Crystal, Symmetry, Method, Remark, Highest zone-center phonon [cm⁻¹]
alpha-zinc silicate, -, r2SCAN, without LO-TO splitting, 976
FeO₄SnZn, No. 74, r2SCAN+U, without LO-TO splitting, 631
ClCuHgS, No. 51, r2SCAN+rVV10, has imaginary modes; without LO-TO splitting, 355
ErAG (ErAG), -, r2SCAN, without LO-TO splitting, 880
MoP₂ (molybdenum diphosphide), No. 36, r2SCAN, without LO-TO splitting, 536
MgGaVO4, Imma, r2SCAN+U, has imaginary modes; without LO-TO splitting, 723
Mg₂MnNb₂O₈, No. 15, r2SCAN+U, without LO-TO splitting, 847
AgMoO3F, P21/m, r2SCAN, without LO-TO splitting, 986